Calculated properties

## ZnO(101̄0) (wurtzite, clean surface), Cl atom (in Cl2Ti; bonded to Ti, and to Zn of the surface) of the adsorbed product of the step TiCl3* → TiCl2* + Cl* (earlier: TiCl4 dissociates at its bond to Cl), adsorbate coverage of 0.75 per nm²
HSE06 ΔSCF on r2SCAN+rVV10 geometries results
remark: its lab check passed, but had no case like this; the product may have lower forms
Cl 2p3/2 core ionization energy (relative to the vacuum level of the surface with no adsorbate, calibrated using one experimental peak): 203.85 eV